First-principles data

With optB86b-vdW, we obtain for a parallel bilayer of GaSe-type AlSe on HfSe2 in AbC CaaC stacking (stacking written from the bottom layer up, anion sites capitalized, lattice mismatch fully accommodated by strain) (remark: not checked against measurements) an electrostatic potential step (vacuum above minus below) of 125.2 mV.
Calculations on a 4-layer stack of GaSe in AbbA BccB CaaC AccA stacking (sites lettered from the bottom, anions in capitals) with HSE06-D3(BJ) on r2SCAN+rVV10 geometries (remark: not checked against measurements) yield an electrostatic potential step (vacuum above minus below) of -31.5 mV and an out-of-plane 2D polarization (positive upward) of -0.279 pC/m.
Calculations on ZrSSe over ZrSe2 (Se, Zr and S planes from the bottom up) at the AbC AbC/AbC BcA midpoint stacking (stacking written from the bottom layer up, anion sites capitalized, lattice mismatch fully accommodated by strain) with HSE06-D3(BJ) on r2SCAN+rVV10 geometries (remark: not checked against measurements) yield an electrostatic potential step (vacuum above minus below) of 78.9 mV.
Calculations on an antiparallel MgBr2 homobilayer with the stacking sequence AbC AcB (stacking listed bottom to top, anions in uppercase) with rev-vdW-DF2 (remark: not checked against measurements) yield an electrostatic potential step (vacuum above minus below) of -1.8 mV, an interlayer shear mode of rigid layers of 14.4 cm-1, an interlayer breathing mode of rigid layers of 31.2 cm-1 and a mean electrostatic potential at the upper layer's atoms minus the lower's of -1.6 mV.